Calculated properties

Task: estimate the r²SCAN+rVV10 result for the etch step (*Ge)2(*GeH)Ge• + F2(g) → (*Ge)2(*GeH)GeF + F(g) (the dangling bond taking F from F2) on Ge(100)-(2×1):H with one H per dimer atom (1.28 nm² cell) (remark: other bonds change too).
Answer: zero-point correction to the reaction energy (from the separated reactants to the separated products) -0.01 eV